| Formula | Space group | System | Theory | Remark | Ionization potential [eV] |
|---|---|---|---|---|---|
| Ir1 O4 Rb4 | #12 | (0 1 0) surface, 12.9 Å thick film | DFT-r2SCAN | - | 3.10 |
| Ag2 Cl3 Rb1 | #71 | (0 1 0) surface, 8.2 Å thick film | DFT-r2SCAN | - | 5.88 |
| ordered Mg₀.₅Zn₀.₅Se | #122 | (1 1 0) surface, 6.2 Å thick film | DFT-r2SCAN | - | 6.13 |
| Mg1 S2 Se1 Zn2 | #44 | (0 1 0) surface, 11.8 Å thick film | HSEsol | - | 6.65 |
| Al1 F6 Li1 Rb2 | #164 | (112̄0) surface, 8.8 Å thick film | r2SCAN+SOC | - | 7.61 |
| NaH | Fm-3m | (001) surface, 9.6 Å film | DFT-r2SCAN | - | 4.42 |
| ordered Mg₀.₅Zn₀.₅O | #129 | (1 0 0) surface, 4.5 Å thick film | r2SCAN+rVV10 | - | 4.40 |
| NaScGe₂O₆ pyroxene | - | (0 0 1) surface, 8.0 Å thick film | HISS | - | 7.50 |
| In4GaP5 | I-4 | (100) surface, 9.1 Å film | HSE03 | - | 4.75 |
| Cu2HgSiS3Se | Cm | (010) surface, 15.5 Å film | DFT-PBEsol | - | 5.51 |
| F6 Ru1 Tl1 | #166 | (112̄0) surface, 3.9 Å thick film | DFT-HSE06 | - | 9.24 |
| orthorhombic CsO4I | Pnma | (001) surface, 14.4 Å film | DFT-PBEsol | - | 7.31 |
| indium(III) sulfide | #70 | (0 1 0) surface, 8.0 Å thick film | DFT-r2SCAN | - | 6.15 |
| Ag2 O4 Si1 Zn1 | #82 | (1 0 0) surface, 7.4 Å thick film | DFT (LDA) | - | 6.57 |
| yttrium zirconate | #12 | (0 1 0) surface, 14.1 Å thick film | r2SCAN+D3(BJ)-ATM | - | 5.90 |
| Cs2 Se4 Tl1 V1 | #121 | (1 0 0) surface, 12.7 Å thick film | HISS | - | 5.97 |
| Cl6 Re1 Tl2 | #225 | (1 1 1) surface, 16.9 Å thick film | HISS | not the ground state | 7.47 |
| Ba2 O8 Sn3 | #12 | (1 1 0) surface, 17.1 Å thick film | DFT-r2SCAN | - | 5.07 |
| Ba2 Bi1 Hg1 Sb1 | #36 | (1 0 0) surface, 4.9 Å thick film | DFT-HSE06 | - | 2.93 |
| Mg1 Pb2 S1 Se2 | #44 | (1 0 0) surface, 4.1 Å thick film | vdW-DF3-opt2 | - | 5.05 |
| ordered Cd₀.₅Zn₀.₅S | #31 | (1 1 0) surface, 6.8 Å thick film | DFT-PBEsol | - | 5.96 |
| ordered HfS₁.₅Te₀.₅ | #12 | two-dimensional crystal, 2-layer | HISS+SOC | doubtful: this k-mesh is coarse for a metal | 5.54 |
| aluminium chloride | - | two-dimensional crystal | DFT (LDA) | - | 8.09 |
| Sr3RuC4 | C2/m | (010) surface, 3.7 Å film | r2SCAN+SOC | - | 1.99 |
| Cl1 Sb1 Se1 | #186 | two-dimensional crystal, 3-layer | SCAN | doubtful | 6.81 |
| ordered Cd₀.₅Hg₀.₅Se₀.₅Te₀.₅ | #160 | (112̄0) surface, 4.5 Å thick film | HSEsol | - | 5.90 |
| Pb2 S1 Sn1 Te2 | #156 | (112̄0) surface, 8.8 Å thick film | DFT-r2SCAN | - | 4.70 |
| F4 Li1 Mn1 | #14 | (0 1 0) surface, 7.0 Å thick film | r2SCAN+rVV10 | - | 7.46 |
| Cd2 Te3 Zn1 | #5 | (1 0 0) surface, 13.5 Å thick film | DFT-HSE06 | - | 5.76 |
| KInO2 | P63/mmc | (11-20) surface, 6.6 Å film | DFT-r2SCAN | - | 4.50 |
| Br1 Cl1 Zr1 | #11 | two-dimensional crystal, 2-layer | mBEEF | - | 4.79 |
| Cu1 Ir1 S2 | #12 | (1 0 0) surface, 11.7 Å thick film | DFT (LDA) | - | 4.30 |